- SnZn₂Te₂Se₂ (space group P2, #3), at 4 GPa: DFT (PBEsol) (remark: without LO-TO splitting) highest optical phonon frequency at Γ 230 cm-1
- Ga₂InBN₄ (space group R3m, #160): r2SCAN meta-GGA (remark: without LO-TO splitting) highest optical phonon frequency at Γ 1138 cm-1
- Bi₂STeCl₂ (space group P3m1, #156): r²SCAN+D3(BJ) (remark: without LO-TO splitting) highest optical phonon frequency at Γ 249 cm-1
- Ti4AsInN2 (space group P-6m2): DFT (PBEsol) (remark: without LO-TO splitting) highest optical phonon frequency at Γ 583 cm-1
- Sn₂ZrTiP₂ (space group P4mm, #99): r2SCAN meta-GGA (remark: without LO-TO splitting) highest optical phonon frequency at Γ 300 cm-1
- CoTa (space group Pm-3m, #221): DFT (PBEsol) (remark: not the ground state; without LO-TO splitting) highest optical phonon frequency at Γ 178 cm-1
- F (elemental fluorine) (space group R-3m, #166): HSE06+D3 (remark: without LO-TO splitting) highest optical phonon frequency at Γ 1101 cm-1
- InAl5As6 (space group R3): PET-OMAD-S (machine-learned potential) (remark: without LO-TO splitting) highest optical phonon frequency at Γ 351 cm-1